Computed values

* GeBi2Te4 [R-3m], +1.5% uniaxial strain along [1-100]: GFN1-xTB (tight binding) lowest ω_opt(Γ) (< 0 if imaginary) -152.4 cm⁻¹
* TiNbSi2 [Immm]: MACE-MPA-0 (machine-learned potential) (remark: without LO-TO splitting) ω_max(Γ) 372 cm⁻¹